Relaxed structures from a DFT study of these cases:
- MoCl5 adsorbed on a full inhibitor layer of benzaldehyde (bound by benzaldehyde → benzaldehyde*; 2.2 per nm²) on bare TiN(100)
- MoCl5 adsorbed on a full inhibitor layer of benzaldehyde (bound by benzaldehyde → benzaldehyde*; 2.2 per nm²), less one molecule per cell, on bare TiN(100)
- the reaction MoCl5 → MoCl4* + Cl* at a full inhibitor layer of benzaldehyde (bound by benzaldehyde → benzaldehyde*; 2.2 per nm²), less one molecule per cell, on bare TiN(100)

They can include metastable forms and reference structures, such as a clean host or a free molecule. Learned potentials proposed many of the starting structures, and made any amorphous part.

A slab (C21Cl5H18MoN80O3Ti80, net moment 0.3 μB), relaxed in r2SCAN+rVV10 with the first 80 atoms held:
208
Lattice="13.3585 0 0 0 13.3585 0 0 0 25" pbc="T T F"
N 0 0 6
N 6.679 0 6
Ti 4.676 0.668 6
Ti 11.355 0.668 6
N 2.672 1.336 6
N 9.351 1.336 6
Ti 0.668 2.004 6
Ti 7.347 2.004 6
N 5.343 2.672 6
N 12.023 2.672 6
Ti 3.34 3.34 6
Ti 10.019 3.34 6
N 1.336 4.008 6
N 8.015 4.008 6
Ti 6.011 4.676 6
Ti 12.691 4.676 6
N 4.008 5.343 6
N 10.687 5.343 6
Ti 2.004 6.011 6
Ti 8.683 6.011 6
N 0 6.679 6
N 6.679 6.679 6
Ti 4.676 7.347 6
Ti 11.355 7.347 6
N 2.672 8.015 6
N 9.351 8.015 6
Ti 0.668 8.683 6
Ti 7.347 8.683 6
N 5.343 9.351 6
N 12.023 9.351 6
Ti 3.34 10.019 6
Ti 10.019 10.019 6
N 1.336 10.687 6
N 8.015 10.687 6
Ti 6.011 11.355 6
Ti 12.691 11.355 6
N 4.008 12.023 6
N 10.687 12.023 6
Ti 2.004 12.691 6
Ti 8.683 12.691 6
Ti 0 0 8.112
Ti 6.679 0 8.112
N 4.676 0.668 8.112
N 11.355 0.668 8.112
Ti 2.672 1.336 8.112
Ti 9.351 1.336 8.112
N 0.668 2.004 8.112
N 7.347 2.004 8.112
Ti 5.343 2.672 8.112
Ti 12.023 2.672 8.112
N 3.34 3.34 8.112
N 10.019 3.34 8.112
Ti 1.336 4.008 8.112
Ti 8.015 4.008 8.112
N 6.011 4.676 8.112
N 12.691 4.676 8.112
Ti 4.008 5.343 8.112
Ti 10.687 5.343 8.112
N 2.004 6.011 8.112
N 8.683 6.011 8.112
Ti 0 6.679 8.112
Ti 6.679 6.679 8.112
N 4.676 7.347 8.112
N 11.355 7.347 8.112
Ti 2.672 8.015 8.112
Ti 9.351 8.015 8.112
N 0.668 8.683 8.112
N 7.347 8.683 8.112
Ti 5.343 9.351 8.112
Ti 12.023 9.351 8.112
N 3.34 10.019 8.112
N 10.019 10.019 8.112
Ti 1.336 10.687 8.112
Ti 8.015 10.687 8.112
N 6.011 11.355 8.112
N 12.691 11.355 8.112
Ti 4.008 12.023 8.112
Ti 10.687 12.023 8.112
N 2.004 12.691 8.112
N 8.683 12.691 8.112
N 6.684 -0.001 10.24
Ti 4.657 0.654 10.21
Ti 11.373 0.657 10.242
N 9.357 1.334 10.24
Ti 7.352 2.013 10.226
N 5.34 2.671 10.238
Ti 3.318 3.329 10.217
Ti 10.035 3.358 10.224
N 8.017 4.005 10.241
Ti 6.015 4.68 10.221
Ti 12.679 4.659 10.236
N 4.007 5.344 10.235
Ti 1.992 5.994 10.208
Ti 8.693 5.989 10.223
N 6.683 6.681 10.239
N 13.355 6.676 10.237
Ti 11.349 7.323 10.218
Ti 4.676 7.362 10.219
N 2.669 8.02 10.238
N 9.349 8.015 10.235
Ti 0.66 8.69 10.226
Ti 7.339 8.691 10.219
N 12.023 9.347 10.241
N 5.344 9.353 10.237
Ti 3.36 10.042 10.212
Ti 10.036 10.034 10.221
N 1.334 10.695 10.243
N 8.014 10.685 10.243
Ti 5.993 11.351 10.214
Ti 12.665 11.372 10.226
Ti 2.01 12.712 10.23
Ti 8.71 12.668 10.224
N 0.008 0.006 10.278
N 2.666 1.343 10.272
N 12.027 2.663 10.28
N 1.326 4.003 10.275
N 10.688 5.343 10.272
N 4.003 12.025 10.259
N 10.688 12.024 10.274
Ti 0.672 2.014 10.372
Ti 9.34 1.312 12.222
Ti 5.367 2.69 12.228
Ti 4.018 5.355 12.222
Ti 6.67 6.684 12.234
Ti 13.354 6.7 12.23
Ti 2.671 8.017 12.221
Ti 9.333 8.004 12.216
Ti 1.348 10.664 12.229
Ti 6.674 13.353 12.225
N 4.713 0.671 12.291
N 11.341 0.655 12.326
N 9.999 3.331 12.294
N 3.359 3.373 12.306
Ti 7.995 4.012 12.276
N 12.683 4.695 12.33
N 8.656 6.027 12.335
N 2.017 6.054 12.299
N 11.348 7.354 12.321
N 7.35 8.684 12.323
Ti 5.355 9.343 12.277
Ti 12.038 9.351 12.265
N 3.33 10.007 12.339
N 10.003 9.991 12.317
Ti 8.018 10.677 12.26
N 6.021 11.348 12.269
N 12.702 11.326 12.321
N 2.032 12.678 12.311
Ti 2.725 1.357 12.415
N 0.674 2.005 12.425
N 7.348 1.991 12.364
Ti 11.991 2.689 12.418
Ti 1.347 4.05 12.431
N 6.004 4.685 12.366
N 4.669 7.348 12.378
N 0.677 8.683 12.371
Ti 3.985 12.015 12.445
N 8.666 12.691 12.364
Ti 13.352 13.303 12.395
Ti 10.672 5.352 12.489
Ti 10.653 11.996 12.492
H 8.885 3.322 14.398
O 10.499 5.436 14.392
H 10.938 9.165 14.359
O 10.69 11.87 14.416
O 4.182 12.009 14.376
Mo 0.784 2.105 14.626
Cl 3.137 1.521 14.807
H 6.654 2.304 14.811
Cl 11.767 2.625 14.83
Cl 1.397 4.46 14.823
H 12.251 7.117 14.827
Cl 0.282 13.098 14.798
H 4.446 9.592 14.911
C 5.375 12.087 14.893
C 8.152 3.819 15.03
C 11.788 9.201 15.038
C 5.528 9.636 14.995
C 6.139 10.919 15.108
H 5.779 13.077 15.143
H 5.787 7.513 15.205
C 6.28 8.483 15.205
C 6.93 3.222 15.322
C 12.5 8.044 15.337
C 7.536 10.981 15.319
C 9.787 5.652 15.446
C 7.65 8.563 15.438
H 8.029 11.946 15.387
C 8.27 9.818 15.477
C 11.307 11.612 15.511
H 8.233 7.665 15.583
C 8.576 4.973 15.742
H 9.333 9.886 15.67
C 12.003 10.394 15.773
H 10.147 6.417 16.14
C 6.078 3.76 16.281
C 0.119 8.053 16.326
H 11.33 12.397 16.268
H 5.117 3.301 16.48
H 0.67 7.148 16.55
C 7.735 5.449 16.778
C 12.969 10.369 16.803
Cl 0.784 2.087 17.007
C 6.506 4.87 17.02
C 0.345 9.226 17.056
H 8.06 6.294 17.374
H 13.155 11.275 17.369
H 5.871 5.27 17.801
H 1.096 9.238 17.836

A slab (C21Cl5H18MoN80O3Ti80, net moment 2.7 μB), relaxed in r2SCAN+rVV10 with the first 80 atoms held:
208
Lattice="13.3585 0 0 0 13.3585 0 0 0 25" pbc="T T F"
N 0 0 6
N 6.679 0 6
Ti 4.676 0.668 6
Ti 11.355 0.668 6
N 2.672 1.336 6
N 9.351 1.336 6
Ti 0.668 2.004 6
Ti 7.347 2.004 6
N 5.343 2.672 6
N 12.023 2.672 6
Ti 3.34 3.34 6
Ti 10.019 3.34 6
N 1.336 4.008 6
N 8.015 4.008 6
Ti 6.011 4.676 6
Ti 12.691 4.676 6
N 4.008 5.343 6
N 10.687 5.343 6
Ti 2.004 6.011 6
Ti 8.683 6.011 6
N 0 6.679 6
N 6.679 6.679 6
Ti 4.676 7.347 6
Ti 11.355 7.347 6
N 2.672 8.015 6
N 9.351 8.015 6
Ti 0.668 8.683 6
Ti 7.347 8.683 6
N 5.343 9.351 6
N 12.023 9.351 6
Ti 3.34 10.019 6
Ti 10.019 10.019 6
N 1.336 10.687 6
N 8.015 10.687 6
Ti 6.011 11.355 6
Ti 12.691 11.355 6
N 4.008 12.023 6
N 10.687 12.023 6
Ti 2.004 12.691 6
Ti 8.683 12.691 6
Ti 0 0 8.112
Ti 6.679 0 8.112
N 4.676 0.668 8.112
N 11.355 0.668 8.112
Ti 2.672 1.336 8.112
Ti 9.351 1.336 8.112
N 0.668 2.004 8.112
N 7.347 2.004 8.112
Ti 5.343 2.672 8.112
Ti 12.023 2.672 8.112
N 3.34 3.34 8.112
N 10.019 3.34 8.112
Ti 1.336 4.008 8.112
Ti 8.015 4.008 8.112
N 6.011 4.676 8.112
N 12.691 4.676 8.112
Ti 4.008 5.343 8.112
Ti 10.687 5.343 8.112
N 2.004 6.011 8.112
N 8.683 6.011 8.112
Ti 0 6.679 8.112
Ti 6.679 6.679 8.112
N 4.676 7.347 8.112
N 11.355 7.347 8.112
Ti 2.672 8.015 8.112
Ti 9.351 8.015 8.112
N 0.668 8.683 8.112
N 7.347 8.683 8.112
Ti 5.343 9.351 8.112
Ti 12.023 9.351 8.112
N 3.34 10.019 8.112
N 10.019 10.019 8.112
Ti 1.336 10.687 8.112
Ti 8.015 10.687 8.112
N 6.011 11.355 8.112
N 12.691 11.355 8.112
Ti 4.008 12.023 8.112
Ti 10.687 12.023 8.112
N 2.004 12.691 8.112
N 8.683 12.691 8.112
Ti 11.356 0.641 10.241
Ti 4.662 0.66 10.233
N 9.359 1.335 10.248
Ti 0.682 1.98 10.232
Ti 7.357 2.008 10.209
N 5.344 2.671 10.248
N 12.022 2.661 10.246
Ti 3.336 3.325 10.225
Ti 10.002 3.349 10.221
N 1.327 4.004 10.247
Ti 6.026 4.676 10.232
Ti 12.665 4.684 10.231
N 4.009 5.343 10.241
Ti 1.998 6.011 10.232
Ti 8.7 5.985 10.216
N 6.682 6.681 10.244
N 13.356 6.675 10.248
Ti 11.35 7.323 10.223
Ti 4.668 7.364 10.218
N 2.666 8.02 10.247
N 9.35 8.017 10.245
Ti 0.658 8.679 10.24
Ti 7.336 8.689 10.23
N 5.345 9.359 10.245
Ti 3.359 10.031 10.218
Ti 10.046 10.04 10.221
N 1.335 10.689 10.235
N 8.016 10.688 10.241
Ti 5.998 11.361 10.235
Ti 12.679 11.372 10.223
Ti 2.005 12.714 10.223
Ti 8.701 12.69 10.226
N 6.682 0.001 10.259
N 2.677 1.34 10.257
N 8.013 4.009 10.264
N 10.685 5.336 10.274
N 12.024 9.345 10.253
N 4.006 12.028 10.258
N 10.688 12.022 10.271
N 0.002 13.357 10.269
Ti 12.034 2.654 12.231
N 10.031 3.312 12.245
Ti 1.34 4.009 12.241
Ti 4.009 5.349 12.235
Ti 6.664 6.699 12.233
Ti 9.353 8.011 12.232
Ti 1.344 10.665 12.228
Ti 8.018 10.681 12.23
Ti 6.682 0.011 12.293
N 4.693 0.669 12.336
Ti 9.329 1.336 12.306
N 7.346 1.998 12.263
Ti 5.351 2.675 12.26
N 3.344 3.366 12.336
N 8.666 6.059 12.27
Ti 13.346 6.682 12.254
N 11.338 7.328 12.348
N 4.67 7.352 12.34
Ti 2.675 8.003 12.266
Ti 12.029 9.337 12.298
Ti 5.337 9.359 12.295
N 3.34 10.012 12.268
N 10.008 9.997 12.301
N 12.699 11.332 12.297
N 1.996 12.694 12.261
N 8.68 12.679 12.312
N 11.36 0.672 12.373
Ti 2.681 1.36 12.382
N 0.664 2.013 12.353
Ti 7.984 3.987 12.402
N 6.006 4.696 12.383
N 12.681 4.665 12.389
N 2.001 6.007 12.389
N 0.676 8.681 12.38
N 7.354 8.687 12.377
N 6.024 11.368 12.372
Ti 4.003 12.055 12.393
Ti 0.03 13.341 12.419
Ti 10.68 5.311 12.526
Ti 10.707 12.029 12.46
O 3.553 11.964 14.347
O 10.196 4.997 14.352
O 10.533 11.793 14.367
H 1.868 10.71 14.48
C 8.912 4.655 14.561
H 12.535 10.244 14.655
Cl 2.913 1.537 14.812
C 9.239 2.166 14.812
C 8.429 3.359 14.825
H 8.248 5.484 14.83
Cl 0.217 12.974 14.829
C 8.653 0.915 14.921
H 10.316 2.268 14.887
H 5.579 10.611 14.931
C 2.892 10.897 14.878
H 9.303 0.051 14.981
C 7.253 0.759 15.007
H 0.178 7.986 14.955
C 11.923 9.394 14.955
C 5.058 9.668 15.045
C 7.024 3.171 15.067
C 3.651 9.682 15.121
C 9.979 10.898 15.122
C 6.466 1.912 15.172
H 6.407 4.049 15.229
C 12.499 8.151 15.221
H 6.814 13.144 15.216
C 5.763 8.485 15.28
H 6.848 8.505 15.261
H 5.415 1.802 15.417
C 2.988 8.473 15.389
C 10.586 9.644 15.364
H 1.915 8.498 15.525
C 3.702 7.3 15.62
C 5.094 7.299 15.568
H 9.023 11.141 15.6
H 5.649 6.393 15.786
C 11.778 7.139 15.838
H 3.169 6.392 15.881
H 12.23 6.175 16.029
C 9.872 8.61 16.015
Mo 2.536 12.664 16.077
C 10.457 7.381 16.236
H 8.866 8.81 16.37
H 9.901 6.599 16.738
Cl 4.652 12.602 17.046
Cl 1.5 10.971 17.406
Cl 1.668 0.752 17.695

A slab (C21H18N80O3Ti80, net moment 0.9 μB), relaxed in r2SCAN+rVV10 with the first 80 atoms held:
202
Lattice="13.3585 0 0 0 13.3585 0 0 0 25" pbc="T T F"
N 0 0 6
N 6.679 0 6
Ti 4.676 0.668 6
Ti 11.355 0.668 6
N 2.672 1.336 6
N 9.351 1.336 6
Ti 0.668 2.004 6
Ti 7.347 2.004 6
N 5.343 2.672 6
N 12.023 2.672 6
Ti 3.34 3.34 6
Ti 10.019 3.34 6
N 1.336 4.008 6
N 8.015 4.008 6
Ti 6.011 4.676 6
Ti 12.691 4.676 6
N 4.008 5.343 6
N 10.687 5.343 6
Ti 2.004 6.011 6
Ti 8.683 6.011 6
N 0 6.679 6
N 6.679 6.679 6
Ti 4.676 7.347 6
Ti 11.355 7.347 6
N 2.672 8.015 6
N 9.351 8.015 6
Ti 0.668 8.683 6
Ti 7.347 8.683 6
N 5.343 9.351 6
N 12.023 9.351 6
Ti 3.34 10.019 6
Ti 10.019 10.019 6
N 1.336 10.687 6
N 8.015 10.687 6
Ti 6.011 11.355 6
Ti 12.691 11.355 6
N 4.008 12.023 6
N 10.687 12.023 6
Ti 2.004 12.691 6
Ti 8.683 12.691 6
Ti 0 0 8.112
Ti 6.679 0 8.112
N 4.676 0.668 8.112
N 11.355 0.668 8.112
Ti 2.672 1.336 8.112
Ti 9.351 1.336 8.112
N 0.668 2.004 8.112
N 7.347 2.004 8.112
Ti 5.343 2.672 8.112
Ti 12.023 2.672 8.112
N 3.34 3.34 8.112
N 10.019 3.34 8.112
Ti 1.336 4.008 8.112
Ti 8.015 4.008 8.112
N 6.011 4.676 8.112
N 12.691 4.676 8.112
Ti 4.008 5.343 8.112
Ti 10.687 5.343 8.112
N 2.004 6.011 8.112
N 8.683 6.011 8.112
Ti 0 6.679 8.112
Ti 6.679 6.679 8.112
N 4.676 7.347 8.112
N 11.355 7.347 8.112
Ti 2.672 8.015 8.112
Ti 9.351 8.015 8.112
N 0.668 8.683 8.112
N 7.347 8.683 8.112
Ti 5.343 9.351 8.112
Ti 12.023 9.351 8.112
N 3.34 10.019 8.112
N 10.019 10.019 8.112
Ti 1.336 10.687 8.112
Ti 8.015 10.687 8.112
N 6.011 11.355 8.112
N 12.691 11.355 8.112
Ti 4.008 12.023 8.112
Ti 10.687 12.023 8.112
N 2.004 12.691 8.112
N 8.683 12.691 8.112
Ti 11.334 0.645 10.228
Ti 4.682 0.653 10.237
N 2.676 1.335 10.24
N 9.351 1.338 10.239
Ti 0.671 2.006 10.22
Ti 7.353 2.003 10.202
N 5.343 2.669 10.247
N 12.018 2.664 10.236
Ti 3.345 3.338 10.231
Ti 10.01 3.35 10.211
N 1.328 4.009 10.242
N 8.012 4.009 10.242
Ti 6.018 4.674 10.229
Ti 12.662 4.687 10.231
N 4.006 5.346 10.242
Ti 1.995 6.009 10.232
Ti 8.704 5.994 10.212
N 6.681 6.68 10.242
Ti 11.349 7.329 10.234
Ti 4.662 7.361 10.215
N 9.351 8.018 10.245
Ti 0.666 8.684 10.248
Ti 7.342 8.688 10.227
N 5.346 9.357 10.245
Ti 3.36 10.034 10.225
Ti 10.046 10.04 10.226
N 8.014 10.689 10.246
Ti 5.989 11.368 10.233
Ti 12.678 11.352 10.228
Ti 2.031 12.678 10.22
Ti 8.69 12.69 10.232
N 0.005 13.355 10.244
N 6.685 -0.001 10.258
N 10.684 5.34 10.278
N 13.354 6.68 10.252
N 2.665 8.019 10.254
N 12.025 9.344 10.253
N 1.339 10.684 10.254
N 4.013 12.027 10.273
N 10.688 12.022 10.267
Ti 2.667 1.339 12.234
N 7.344 2.007 12.243
Ti 12.03 2.665 12.22
N 10.027 3.31 12.24
Ti 1.341 4.007 12.235
Ti 4.012 5.348 12.241
Ti 6.664 6.69 12.231
Ti 9.355 8.007 12.236
Ti 8.022 10.682 12.236
Ti 13.355 13.357 12.229
Ti 6.691 0.033 12.325
Ti 9.344 1.337 12.296
Ti 5.351 2.686 12.268
Ti 7.984 3.993 12.325
N 8.666 6.044 12.282
Ti 13.338 6.676 12.255
N 4.667 7.345 12.308
Ti 2.664 7.989 12.287
Ti 5.343 9.333 12.303
Ti 12.033 9.351 12.293
N 3.352 10.011 12.259
N 10.015 10.003 12.306
Ti 1.368 10.681 12.262
N 12.717 11.356 12.35
N 1.992 12.704 12.334
N 8.684 12.679 12.319
N 4.672 0.677 12.377
N 11.362 0.676 12.38
N 0.67 2.003 12.385
N 3.336 3.344 12.396
N 6.006 4.693 12.374
N 12.678 4.664 12.399
N 1.996 6.003 12.386
N 11.335 7.325 12.359
N 0.673 8.681 12.396
N 7.356 8.686 12.379
N 6.033 11.366 12.36
Ti 10.7 12.039 12.444
Ti 10.656 5.299 12.536
Ti 4.036 12.058 12.515
O 10.127 4.904 14.371
O 3.806 11.851 14.398
O 10.587 11.872 14.404
C 8.844 4.577 14.589
H 12.452 10.19 14.688
C 9.078 2.064 14.785
C 8.314 3.299 14.792
H 8.174 5.417 14.803
C 5.013 9.36 14.829
H 5.662 10.23 14.799
C 7.032 0.71 14.861
C 8.442 0.837 14.863
H 10.155 2.122 14.904
C 3.052 10.855 14.867
H 9.066 13.316 14.938
C 6.889 3.142 15.026
C 11.797 9.376 14.993
C 3.6 9.589 15.028
C 9.907 10.956 15.037
C 6.286 1.909 15.054
H 13.347 7.895 15.065
H 6.642 7.984 15.089
C 5.56 8.095 15.102
H 6.569 13.112 15.093
H 6.302 4.036 15.205
H 2.026 11.085 15.172
H 5.223 1.837 15.271
C 12.306 8.11 15.281
C 2.797 8.43 15.254
C 10.443 9.681 15.307
C 4.759 6.998 15.38
C 3.359 7.181 15.416
H 1.731 8.57 15.387
H 8.889 11.194 15.372
H 5.194 6.029 15.592
H 2.712 6.334 15.619
C 11.505 7.122 15.832
C 9.639 8.656 15.863
H 11.899 6.133 16.026
C 10.162 7.406 16.116
H 8.606 8.881 16.112
H 9.534 6.633 16.542

A slab (C21Cl5H18MoN80O3Ti80, net moment 0.1 μB), relaxed in r2SCAN+rVV10 with the first 80 atoms held:
208
Lattice="13.3585 0 0 0 13.3585 0 0 0 25" pbc="T T F"
N 0 0 6
N 6.679 0 6
Ti 4.676 0.668 6
Ti 11.355 0.668 6
N 2.672 1.336 6
N 9.351 1.336 6
Ti 0.668 2.004 6
Ti 7.347 2.004 6
N 5.343 2.672 6
N 12.023 2.672 6
Ti 3.34 3.34 6
Ti 10.019 3.34 6
N 1.336 4.008 6
N 8.015 4.008 6
Ti 6.011 4.676 6
Ti 12.691 4.676 6
N 4.008 5.343 6
N 10.687 5.343 6
Ti 2.004 6.011 6
Ti 8.683 6.011 6
N 0 6.679 6
N 6.679 6.679 6
Ti 4.676 7.347 6
Ti 11.355 7.347 6
N 2.672 8.015 6
N 9.351 8.015 6
Ti 0.668 8.683 6
Ti 7.347 8.683 6
N 5.343 9.351 6
N 12.023 9.351 6
Ti 3.34 10.019 6
Ti 10.019 10.019 6
N 1.336 10.687 6
N 8.015 10.687 6
Ti 6.011 11.355 6
Ti 12.691 11.355 6
N 4.008 12.023 6
N 10.687 12.023 6
Ti 2.004 12.691 6
Ti 8.683 12.691 6
Ti 0 0 8.112
Ti 6.679 0 8.112
N 4.676 0.668 8.112
N 11.355 0.668 8.112
Ti 2.672 1.336 8.112
Ti 9.351 1.336 8.112
N 0.668 2.004 8.112
N 7.347 2.004 8.112
Ti 5.343 2.672 8.112
Ti 12.023 2.672 8.112
N 3.34 3.34 8.112
N 10.019 3.34 8.112
Ti 1.336 4.008 8.112
Ti 8.015 4.008 8.112
N 6.011 4.676 8.112
N 12.691 4.676 8.112
Ti 4.008 5.343 8.112
Ti 10.687 5.343 8.112
N 2.004 6.011 8.112
N 8.683 6.011 8.112
Ti 0 6.679 8.112
Ti 6.679 6.679 8.112
N 4.676 7.347 8.112
N 11.355 7.347 8.112
Ti 2.672 8.015 8.112
Ti 9.351 8.015 8.112
N 0.668 8.683 8.112
N 7.347 8.683 8.112
Ti 5.343 9.351 8.112
Ti 12.023 9.351 8.112
N 3.34 10.019 8.112
N 10.019 10.019 8.112
Ti 1.336 10.687 8.112
Ti 8.015 10.687 8.112
N 6.011 11.355 8.112
N 12.691 11.355 8.112
Ti 4.008 12.023 8.112
Ti 10.687 12.023 8.112
N 2.004 12.691 8.112
N 8.683 12.691 8.112
N 6.681 0.003 10.241
Ti 11.37 0.638 10.223
Ti 4.648 0.673 10.235
N 9.356 1.339 10.245
Ti 0.687 1.999 10.242
Ti 7.339 2.017 10.218
N 12.026 2.663 10.243
Ti 10.025 3.359 10.212
N 8.012 4.011 10.243
Ti 5.987 4.672 10.226
Ti 12.683 4.683 10.225
Ti 2.013 5.978 10.216
Ti 8.7 5.995 10.213
N 0.005 6.68 10.241
N 6.685 6.678 10.24
Ti 4.669 7.346 10.209
Ti 11.343 7.332 10.213
N 2.666 8.021 10.242
N 9.35 8.02 10.24
Ti 0.653 8.685 10.23
Ti 7.344 8.692 10.225
N 12.025 9.349 10.245
N 5.345 9.351 10.238
Ti 3.365 10.047 10.217
Ti 10.05 10.034 10.219
N 1.334 10.69 10.238
N 8.017 10.688 10.232
Ti 5.99 11.363 10.208
Ti 12.669 11.377 10.218
Ti 2.001 12.701 10.224
Ti 8.708 12.679 10.209
N 0.004 0.003 10.272
N 2.67 1.341 10.273
N 5.339 2.671 10.269
N 1.333 4.001 10.277
N 4.006 5.343 10.269
N 10.688 5.343 10.26
N 4.005 12.031 10.268
N 10.685 12.022 10.27
Ti 3.338 3.347 10.35
Ti 9.345 1.33 12.24
Ti 12.003 2.661 12.232
Ti 6.681 6.697 12.225
Ti 13.348 6.699 12.236
Ti 2.662 8.03 12.224
Ti 9.347 8.009 12.231
Ti 1.347 10.687 12.22
Ti 8.027 10.679 12.214
Ti 6.685 13.356 12.222
N 4.697 0.664 12.331
N 0.644 1.997 12.336
N 7.378 1.998 12.344
N 10.012 3.321 12.294
Ti 8.042 4.019 12.25
N 6.033 4.702 12.329
N 12.661 4.684 12.303
N 1.985 6.042 12.317
N 8.672 6.028 12.332
N 4.687 7.385 12.307
N 11.35 7.352 12.346
Ti 5.35 9.346 12.261
Ti 12.031 9.337 12.287
N 3.332 9.999 12.323
N 10.006 9.996 12.298
N 12.687 11.335 12.283
N 6.036 11.361 12.319
N 2 12.671 12.294
N 8.665 12.695 12.324
N 11.344 0.669 12.35
Ti 2.643 1.273 12.39
Ti 5.428 2.669 12.376
N 3.35 3.335 12.357
Ti 1.3 4.037 12.438
Ti 4.011 5.398 12.42
N 0.677 8.69 12.366
N 7.359 8.689 12.376
Ti 10.708 5.358 12.46
Ti 4.035 12.012 12.477
Ti 10.678 12.024 12.467
Ti 13.327 13.335 12.468
Mo 3.275 3.509 14.379
O 10.521 5.145 14.357
H 5.957 10.35 14.439
O 3.928 11.798 14.356
O 10.439 11.759 14.356
H 12.562 10.408 14.608
Cl 2.681 1.247 14.843
Cl 5.542 2.749 14.832
Cl 13.339 13.019 14.782
H 11.388 2.781 14.923
Cl 1.015 4.183 14.877
Cl 3.998 5.742 14.867
C 9.48 4.708 15.01
H 0.463 8.295 15.013
C 12.058 9.518 14.979
H 7.259 8.351 15.114
C 9.978 10.834 15.134
H 8.646 5.402 15.169
C 5.552 9.639 15.156
C 12.773 8.359 15.285
C 3.548 11.062 15.346
C 10.465 2.468 15.406
C 10.708 9.653 15.409
C 9.43 3.418 15.596
C 6.308 8.559 15.593
H 8.991 10.983 15.587
H 11.128 0.465 15.729
C 4.311 9.946 15.772
C 10.335 1.181 15.896
H 2.62 11.335 15.853
C 12.171 7.305 15.962
C 10.125 8.583 16.131
H 12.727 6.402 16.175
C 8.311 3.039 16.37
C 10.843 7.435 16.389
H 7.529 3.768 16.548
H 9.109 8.688 16.496
C 9.194 0.814 16.614
C 5.865 7.767 16.647
C 3.872 9.121 16.833
C 8.195 1.756 16.866
H 10.379 6.623 16.937
H 6.455 6.924 16.985
H 9.103 13.165 17.001
C 4.641 8.059 17.262
H 2.924 9.34 17.313
H 7.321 1.481 17.443
H 4.29 7.438 18.077
